Within DFT (PBEsol), a Nb_Sr center in cubic perovskite strontium metasilicate (substitution level 1/7) (remark: doubtful: the moment doesn't fit the electron count, so bands are partly filled on this k-mesh) is found to have a total magnetic moment per cell of 2.594 μB and a maximum local spin moment of 1.753 μB.
Ge substituting for O (site 7 of 9) in Ba2V3O9 (space group P21) (1 in 18) was studied in mBEEF, where its total magnetic moment per cell equals 4 μB and its maximum local spin moment equals 1.951 μB.
Ga substituting for Mg in MgZnS2 (space group P-4m2) (1 in 8) was studied in DFT (PBEsol), where its total magnetic moment per cell equals 0.926 μB and its maximum local spin moment equals 0.225 μB.
A neutral Vac_Ga center (site 4 of 4) in ordered GaSe0.75S0.25 (space group Pmn21, orthorhombic) (32-atom host supercell) was studied in rVV10 (remark: doubtful), where its total magnetic moment per cell equals 0.423 μB and its maximum local spin moment equals 0.040 μB.
Within DFT (r2SCAN), an Au_Ga center in corundum-type gallium(III) oxide (with 25% gold) is found to have a total magnetic moment per cell of 2 μB and a maximum local spin moment of 0.891 μB.
Within DFT (LDA), a Sb_Te center in Ba2OTe (space group P4/nmm, tetragonal) (with 25% antimony) (remark: doubtful: the moment doesn't fit the electron count, so bands are partly filled on this k-mesh) is found to have a total magnetic moment per cell of 0.757 μB and a maximum local spin moment of 0.184 μB.
Ge substituting for N in Sn2CN2O (space group Pccn) (1 in 16) was studied in DFT (LDA), where its total magnetic moment per cell equals 1 μB and its maximum local spin moment equals 0.420 μB.
A neutral P vacancy (next to 1 Ga and 3 In) in In5GaP6 (space group C222) (24-atom cell) was studied in SOGGA (remark: doubtful), where its total magnetic moment per cell equals 0.341 μB and its maximum local spin moment equals 0.048 μB.
Within hybrid DFT (HSE06), Mg substituting for In (site 3 of 4) in In2AlP3 (space group P3m1) (1 in 16) (remark: doubtful) is found to have a total magnetic moment per cell of 0.000 μB and a maximum local spin moment of 0.000 μB.
An I_Se center (next to 3 Hf) in Hf2ZrS4Se2 (space group P3m1, trigonal) (substitution level 1/8) was studied in r2SCAN+D3(BJ) (remark: doubtful), where its total magnetic moment per cell equals 0.267 μB and its maximum local spin moment equals 0.032 μB.
A neutral S_Cu center in Sr2Cu2SSeF2 (space group P4mm, tetragonal) (32-atom host supercell) was studied in DFT (PBEsol) (remark: doubtful: the moment doesn't fit the electron count, so bands are partly filled on this k-mesh), where its total magnetic moment per cell equals 0.831 μB and its maximum local spin moment equals 0.132 μB.
A Ca_Nb center in ferroelectric LN (space group R3c, rhombohedral) (substitution level 1/8) was studied in DFT (PBEsol), where its total magnetic moment per cell equals 3 μB and its maximum local spin moment equals 0.472 μB.
A Bi_Se center in MgHgZn2Se4 (space group I-42m, tetragonal) (substitution level 1/16) was studied in N12 (remark: doubtful), where its total magnetic moment per cell equals 0.334 μB and its maximum local spin moment equals 0.091 μB.
Within PBEsol+SOC, an Au_Sn center in columbite-type stannic oxide (with 25% gold) (remark: doubtful: the moment doesn't fit the electron count, so bands are partly filled on this k-mesh) is found to have a total magnetic moment per cell of 0.662 μB, a maximum local spin moment of 0.255 μB and a largest absolute orbital contribution to an atom's magnetic moment of 0.117 μB.
A Fe_Si center in α-cristobalite silicon dioxide (space group P41212, tetragonal) (with 25% iron) was studied in DFT (r2SCAN), where its total magnetic moment per cell equals 4 μB and its maximum local spin moment equals 3.103 μB.
A neutral Mg vacancy (site 3 of 3) in Mg3Cd2Zn3O8 (space group Pm) (32-atom cell) was studied in r2SCAN+D3(BJ)-ATM, where its total magnetic moment per cell equals 2 μB and its maximum local spin moment equals 0.523 μB.